First-principles data

Formula	Symmetry	Functional	Remark	Result
orthorhombic Mg2TiGeN4	#31	AM05	-	hole effective mass m_h* harmonically averaged over directions 1.429 m_e
monoclinic ordered Sr2Mg0.5Zn0.5Sb1.5As0.5	#8	PBEsol	-	hole effective mass m_h* harmonically averaged over directions 0.281 m_e; mixing enthalpy with respect to Cm Sr4MgZnSb4 and Cm Sr4MgZnAs4 -2.510 meV/atom
double perovskite La2FeCoO6	#148	r2SCAN	doubtful	hole effective mass m_h* harmonically averaged over directions 3.426 m_e
monoclinic Cd5HgS3Se3	#8	optPBE-vdW	-	hole effective mass m_h* harmonically averaged over directions 0.180 m_e
hexagonal RbZnP	#194	PBEsol	-	hole effective mass m_h* harmonically averaged over directions 0.179 m_e; G_Hill 27.58 GPa; Young's modulus (Voigt–Reuss–Hill average) 67.21 GPa; C11 111.6 GPa; C12 31.41 GPa
Ag3Zn6GaB2O12	I222	r2SCAN	doubtful	hole effective mass m_h* harmonically averaged over directions 3.400 m_e
triclinic CsTiSeS2	#2	PBEsol	-	hole effective mass m_h* harmonically averaged over directions 1.183 m_e; G_Hill 7.37 GPa; Young's modulus (Voigt–Reuss–Hill average) 19.62 GPa; Poisson's ratio from the Hill-averaged bulk and shear moduli 0.332; speed of sound (longitudinal, polycrystalline) 2.871 km/s
orthorhombic Na2AgAsS4	#31	LDA	-	hole effective mass m_h* harmonically averaged over directions 1.218 m_e